Simulation summary

Crystal  Space group  Case  Theory  Remark  Result
aqueous [WO3(H3SiO4)]⁻  -  tetrahedral, singlet, ligand bound by 1 O, protonated at O ×3; ligand, in any protonation state: silicate  ωB97M-V/SMD//B3LYP-D4 with no outer waters  -  Wiberg bond index between W and the ligand O atom 0.73; Wiberg bond index (WBI) of the W–oxo bond 1.48
freestanding (010)-oriented Hf0.5Zr0.5O2 thin film 4 cation layers thick, cut from the ferroelectric orthorhombic Pca2_1 phase  -  both faces modified, each with 2 × (2 F replacing one O) per 27 Å² cell, Hf and Zr occupying alternate planes, polar along c  r2SCAN on r2SCAN+rVV10 geometries  not checked against measurements  energy of the uncleaved crystal above the bulk monoclinic phase (space group P21/c) 54.6 meV per cation
a-Al2O3 (7.2 OH/nm²)  -  Al atom (bonded to C and 2 Cl, and to O of the surface) of intact adsorbed AlMeCl2, adsorbate coverage of 0.90 per nm²  HSE06 ΔSCF on r2SCAN+rVV10 geometries  its lab check passed, but had no case like this; one small patch, and a learned potential made the glass; the surface is metastable, as it has a lower form  Al 2p3/2 BE shift from the substrate signal 0.35 eV
a-La2Si2O7  -  reaction La-O + HF → La-F + H-O of one molecule with one La-O bond, for one 2.51 Å La–O linkage taken as typical, its attacked La having 7 bonds to O and its outgoing O having 1 to Si and 2 to La, at 97° and 136° to the linkage  PBE0-D3(BJ) on r2SCAN+rVV10 geometries  a learned potential made the glass; the molecule falls apart with no barrier  theoretical supercell band gap at Γ in the product state 7.02 eV
amorphous InGaZnO4  -  metal with a share of the trapped electrons at an O vacancy holding one H (charge -1; with two electrons trapped on metals)  LAK on r2SCAN geometries  such values missed their lab check; a learned potential made the glass; some sites may ionize in a larger cell; some sites aren't minima in HSE06; some sites include a lasting rearrangement of the glass; most sites are probably less stable than at charge +1  average magnitude of C_Q(⁷¹Ga) over 25 such Ga sites 21.6 MHz; magnitude of the weakest ⁷¹Ga NMR quadrupolar coupling C_Q among 25 such Ga sites 10.9 MHz; maximum magnitude of C_Q(⁷¹Ga) over 25 such Ga sites 41.9 MHz; 1σ width of the distribution of ⁷¹Ga quadrupolar coupling magnitudes C_Q over 25 sites where that atom is gallium 7.6 MHz
Si in place of one Ti atom 0.2 Å below the Si/Ti-terminated Ti5Si3(0001) surface  -  -  rev-vdW-DF2  this method missed its lab check on pure metals; a whole plane shifted sideways, so it may depend on the slab's size  reaction energy ΔE for host + Si(s) → Si-substituted host + Ti(s) 0.39 eV; E_seg (vs. equivalent site 5.1 Å deep, negative when this site is preferred) -1.79 eV
the gas-phase ion-pair formation e⁻ + Cu(OAc) → Cu⁺ + OAc⁻ + e⁻  -  -  CCSD(T)//ωB97X-D3(BJ)  not checked against measurements  thermochemical threshold at 0 K 8.18 eV
bare W(110) vs. amorphous Si3N4 (4.3 nm⁻² NH2, 4.3 nm⁻² NH)  -  initial uptake of HfCl4 after the inhibitor dichlorodimethylsilane (100 Pa; a layer with a one-molecule gap in each cell wherever it stays), 10 Pa precursor partial pressure  transition-state theory on optB88-vdW//r2SCAN+rVV10 (no better than guessing on published processes)  r2SCAN+rVV10 missed its lab check on sticking probabilities; first steps on ideal surfaces, not a film's selectivity; one patch of a glass that a learned potential made; the slab has a lower form; this approach missed its lab check on selectivity; uptake on Si3N4 is rough; uptake on W(110) may be too high  orders of magnitude by which uptake on W(110) is faster than on Si3N4 at 150 °C 0.0; orders of magnitude by which uptake on W(110) is faster than on Si3N4 at 350 °C 1.7
gaseous As(NH2)  -  name: amidoarsenic  r2SCAN-D4//ωB97X-D3(BJ)  not checked against measurements; a ground state's spin is unsure  vertical ionization energy 7.89 eV; adiabatic ionisation energy 7.59 eV; electron affinity (vertical) 0.61 eV; EA_ad 0.67 eV
MoP  No. 187  freestanding 1.75 nm (0001) film, conduction along [1-100] at 300 K, ordered array of 5.5 hydrogen adatoms per nm² on the upper face of 11 atomic layers ending in molybdenum on both sides  PBEsol + non-self-consistent spin-orbit coupling on rescaled r2SCAN geometries  not checked against measurements  ballistic conductance per unit width at E − E_F = -0.2 eV 13.9 G₀/nm; ballistic conductance per unit width at E − E_F = -0.1 eV 12.8 G₀/nm; ballistic conductance per unit width at E − E_F = +0.1 eV 12.9 G₀/nm; ballistic conductance per unit width at E − E_F = +0.2 eV 13.1 G₀/nm
α-cristobalite SiO2(101) with 4.9 Q3 silanols (single Si-OH) per nm²  -  reaction Hf-O-H* + HfCl4 → Hf-O-HfCl3* + HCl (next cycle's ligand exchange; following O-H* + HfCl4 → O-HfCl3* + HCl and then O-HfCl3* + H2O → O-HfCl2(OH)* + HCl and then O-HfCl2(OH)* + H2O → O-HfCl(OH)2* + HCl and then O-HfCl(OH)2* + H2O → O-Hf(OH)3* + HCl; the grafted Hf is bonded to one O and one OH of the surface), periodic surface cell, 1.63 nm²  r2SCAN+rVV10  -  r(Hf-O), bond formed, in the product geometry 1.94 angstrom
pair of neutral Ca and Hg atoms in vacuum  -  zero of energy at infinitely separated atoms, lowest electronic state obtained  scalar-relativistic LDA  not checked against measurements  interatomic potential at 0.7 Å 711.8 eV; interatomic potential at 0.8 Å 424.1 eV; interatomic potential at 0.9 Å 262.3 eV; interatomic potential at 1 Å 167.8 eV; interatomic potential at 1.1 Å 109.9 eV; interatomic potential at 1.2 Å 73.17 eV
hydroxylated monoclinic HfO2(-111), with 2.3 terminal OH and 2.3 bridging OH per nm²  -  band of the torsion of OH bonded to Hf (mixed with the Hf-O stretch of OH bonded to Hf; one mode per cell) at the reacting site before the step O-H* + SiMe3(NMe2) → O-SiMe3* + HNMe2, 1.3 nm² cell  DFT-PBEsol  such values missed their lab check in r2SCAN+rVV10  harmonic frequency ω 537 cm-1
dissociative electron ionisation of isolated GeH(OH) (products: GeH, OH⁺, 2 e⁻)  -  -  r2SCAN-D4//ωB97X-D3(BJ)  not checked against measurements  thermochemical threshold at 0 K 17.21 eV
N on O's site in amorphous Ga-Zn oxide (Ga:Zn = 5:1)  -  at an O site originally bonded to Ga at 1.85 Å, Ga at 1.85 Å, Ga at 1.89 Å, Fermi level at the conduction band minimum, against ½N2 and ½O2  DFT-HSE06  a learned potential made the glass; not checked against measurements, and a related check on crystals missed; a single hole may be bound too weakly; one site in one model  charged-state formation energy (q = 0) 4.75 eV
Si  No. 227  interstitial oxygen atom at a 30° Shockley partial dislocation, Burgers vector 1/6⟨112⟩, line along ⟨110⟩, glide plane (111), core structure: glide set, with its core atoms paired along the line, one defect per 15.4 Å of line  DFT-r2SCAN  -  shortest interatomic distance to O at the core in charge state 0 1.64 angstrom; Löwdin atomic charge of O at the dislocation core (defect charge state 0) -0.80 e; separation between the most favourable binding site and the centre of the dislocation core in charge state 0 2.7 angstrom; excess Voronoi cell volume in the defect-free core at its preferred segregation site (charge state 0) 4.7 %